Calculated properties

| Compound | System | Functional | Result |
|---|---|---|---|
| bare α-Al2O3(1-102) | recoil ejection of Al from the surface, one trajectory with 19.8 eV imparted along the outward normal to Al lying 0.41 Å below the uppermost atom and held to the surface by 5 Al-O bonds, 1.22 nm² surface cell at 0 K | r2SCAN molecular dynamics | atomic-sphere-projected spin magnetic moment of the aluminum at 42.14 fs into the trajectory 0.01 Bohr magnetons; atomic-sphere-projected spin magnetic moment of the aluminum at 51.17 fs into the trajectory 0.01 Bohr magnetons; atomic-sphere-projected spin magnetic moment of the aluminum at 61.05 fs into the trajectory 0.01 Bohr magnetons; atomic-sphere-projected spin magnetic moment of the aluminum at 71.77 fs into the trajectory 0.00 Bohr magnetons; atomic-sphere-projected spin magnetic moment of the aluminum at 83.26 fs into the trajectory 0.02 Bohr magnetons |
| bare Al(111) | recoil ejection of Al from the surface, kick along the outward normal to the Al atom, which has 9 Al-Al bonds to the surface and is outermost, 0.83 nm² cell at 0 K, one trajectory after a recoil of 4.55 eV | r2SCAN molecular dynamics | atomic-sphere-projected spin magnetic moment of the aluminum at 9.26 fs into the trajectory 0.00 Bohr magnetons; atomic-sphere-projected spin magnetic moment of the aluminum at 19.23 fs into the trajectory 0.00 Bohr magnetons; atomic-sphere-projected spin magnetic moment of the aluminum at 28.04 fs into the trajectory 0.00 Bohr magnetons; atomic-sphere-projected spin magnetic moment of the aluminum at 39.44 fs into the trajectory 0.00 Bohr magnetons; atomic-sphere-projected spin magnetic moment of the aluminum at 52.13 fs into the trajectory 0.00 Bohr magnetons; atomic-sphere-projected spin magnetic moment of the aluminum at 64.18 fs into the trajectory 0.00 Bohr magnetons |